GeSi3 [Cmcm] (+1.5% [001] uniaxial strain) was studied in r²SCAN, where its energy relative to the unstrained cell equals 2.319 meV/atom and its uniaxial stress, positive in tension equals 2.438 GPa.
In3PAsSb [Cm] (ε_biax = -1.2% in the (100) plane) was studied in PBE, where its energy relative to the unstrained cell equals 2.655 meV/atom and its mean in-plane stress, positive in tension equals -1.151 GPa.
CaF2 [Pmc21] (+1.12% shear strain between [100] and [010]) was studied in PBE, where its energy relative to the unstrained cell equals 0.086 meV/atom and its shear stress equals 0.163 GPa.
In2AlScO6 [R3] (+2.4% biaxial strain in (10-10), no Poisson relaxation) was studied in PET-OMAD-S (machine-learned potential), where its energy relative to the unstrained cell equals 15.15 meV/atom and its mean in-plane stress, positive in tension equals 8.496 GPa.
Ba2SrZr2SnO9 [P3m1] (+1% biaxial strain in the (0001) plane) was studied in rigid-ion Morse (force field), where its energy relative to the unstrained cell equals 2.695 meV/atom and its mean in-plane stress, positive in tension equals 2.960 GPa.
HgRu3C [Pm-3m] (-1% [110] uniaxial strain) was studied in PET-OMat-S (machine-learned potential), where its energy relative to the unstrained cell equals 1.221 meV/atom and its uniaxial stress, positive in tension equals -2.825 GPa.
AuTe2I [Pmma] (ε_biax = +1.2% in the (001) plane) was studied in r²SCAN, where its energy relative to the unstrained cell equals 1.821 meV/atom and its mean in-plane stress, positive in tension equals 0.741 GPa.
Within LDA, a sheet of SnPtSe4 (+2% biaxial strain in its plane) is found to have an energy relative to the unstrained cell of 8.672 meV/atom and a mean in-plane stress, positive in tension of 1.642 N/m.
PtPdSi2 [Pmn21] (+0.8% biaxial strain in the (001) plane) was studied in PET-OMat-S (machine-learned potential), where its energy relative to the unstrained cell equals 1.474 meV/atom and its mean in-plane stress, positive in tension equals 1.903 GPa.
Hg2CdTe3 [Imm2] (-3% biaxial strain in (010), no Poisson relaxation) was studied in PET-OMat-S (machine-learned potential), where its energy relative to the unstrained cell equals 16.53 meV/atom and its mean in-plane stress, positive in tension equals -2.606 GPa.
Within Stillinger-Weber (force field), HgCd7S8 [Cm] (ε_biax = +2% in the (010) plane) is found to have an energy relative to the unstrained cell of 7.875 meV/atom and a mean in-plane stress, positive in tension of 2.497 GPa.
Al6P3As2Sb [C2] (shear strain of +3.6% between the [010] and [001] directions) was studied in GFN1-xTB (tight binding), where its energy relative to the unstrained cell equals 3.726 meV/atom and its shear stress equals 1.518 GPa.
Within rev-vdW-DF2, Ge8SSe7 [Cm] (-2.25% uniaxial strain along [010]) is found to have an energy relative to the unstrained cell of 1.939 meV/atom and a uniaxial stress, positive in tension of -1.181 GPa.
PtSeTe [P3m1] (+2.4% [11-20] uniaxial strain) was studied in MACE-MPA-0 (machine-learned potential) (remark: doubtful: it relaxed to a cell whose proportions differ from the given one's by over 8%), where its energy relative to the unstrained cell equals 3.987 meV/atom and its uniaxial stress, positive in tension equals 2.285 GPa.
SnZrBa2O6 [Fm-3m] (shear strain of +2.4% between the [001] and [110] directions) was studied in PBEsol, where its energy relative to the unstrained cell equals 2.272 meV/atom and its shear stress equals 2.135 GPa.
Within PET-OMAD-S (machine-learned potential), Nb2TaAsO10 [Pm] (-3% [010] uniaxial strain) is found to have an energy relative to the unstrained cell of 7.834 meV/atom and a uniaxial stress, positive in tension of -6.234 GPa.
Within PBE, HfZrW2P4 [Pmm2] (-0.75% biaxial strain in the (010) plane) is found to have an energy relative to the unstrained cell of 1.738 meV/atom and a mean in-plane stress, positive in tension of -2.291 GPa.
CoRh [P-3m1] (+0.5% [11-20] uniaxial strain) was studied in SevenNet-0 (machine-learned potential), where its energy relative to the unstrained cell equals 0.175 meV/atom and its uniaxial stress, positive in tension equals 0.881 GPa.
CuInSe2 (copper indium diselenide) [P-4m2] (ε_biax = -2% in the (001) plane) was studied in rSCAN, where its energy relative to the unstrained cell equals 4.587 meV/atom and its mean in-plane stress, positive in tension equals -1.423 GPa.
Within PBEsol, Mn2LaSi2 [I4/mmm] (+3% biaxial strain in (001), no Poisson relaxation) (remark: doubtful) is found to have an energy relative to the unstrained cell of 25.08 meV/atom.
Within GFN1-xTB (tight binding), WNb6 [Fmmm] (-2.4% uniaxial strain along [100]) is found to have an energy relative to the unstrained cell of 3.512 meV/atom and a uniaxial stress, positive in tension of -2.727 GPa.
A two-dimensional crystal of WS2 (tungsten disulfide) (+3.2% in-plane uniaxial strain perpendicular to the shortest lattice vector, other dimensions fixed) was studied in PBE, where its energy relative to the unstrained cell equals 12.43 meV/atom and its uniaxial stress, positive in tension equals 4.188 N/m.
Within CHGNet 0.3.0 (machine-learned potential), NbVO4 [Cmmm] (-3% [100] uniaxial strain) is found to have an energy relative to the unstrained cell of 9.391 meV/atom and a uniaxial stress, positive in tension of -8.690 GPa.
Within PBEsol, ZnHgSSe [R3m] (ε = -3.6% along [0001], all other strain components zero) is found to have an energy relative to the unstrained cell of 11.62 meV/atom and a uniaxial stress, positive in tension of -4.217 GPa.
PtCo3Fe4 [Cmmm] (+1% [010] uniaxial strain) was studied in MACE-MPA-0 (machine-learned potential), where its energy relative to the unstrained cell equals 0.360 meV/atom and its uniaxial stress, positive in tension equals 0.910 GPa.
Pd (palladium) [Fm-3m] (ε_biax = -3% in the (110) plane) was studied in GFN1-xTB (tight binding), where its energy relative to the unstrained cell equals 6.290 meV/atom and its mean in-plane stress, positive in tension equals -2.936 GPa.
alpha-boron suboxide (-4.5% [0001] uniaxial strain) was studied in MACE-MPA-0 (machine-learned potential), where its energy relative to the unstrained cell equals 20.69 meV/atom and its uniaxial stress, positive in tension equals -20.46 GPa.
Within PBE, cubic strontium titanate (+3% biaxial strain in (001), no Poisson relaxation) is found to have an energy relative to the unstrained cell of 25.71 meV/atom and a mean in-plane stress, positive in tension of 10.25 GPa.
WTaGe2Si2 [C2/m] (+3% biaxial strain in (010), no Poisson relaxation) was studied in PET-MAD-S 1.6 (machine-learned potential), where its energy relative to the unstrained cell equals 32.52 meV/atom and its mean in-plane stress, positive in tension equals 11.24 GPa.
vacancy-ordered double perovskite rubidium hexabromostannate (ε_biax = +1.5% in the (110) plane) was studied in r²SCAN, where its energy relative to the unstrained cell equals 1.085 meV/atom and its mean in-plane stress, positive in tension equals 0.366 GPa.
RbAgO [I4/mmm] (-1.5% biaxial strain in the (001) plane) was studied in PBEsol, where its energy relative to the unstrained cell equals 2.406 meV/atom and its mean in-plane stress, positive in tension equals -1.034 GPa.
Within SevenNet-0 (machine-learned potential), Ni3CoSi2 [Pmc2_1] (shear strain of +4.5% between the [100] and [010] directions) is found to have an energy relative to the unstrained cell of 3.536 meV/atom and a shear stress of 2.357 GPa.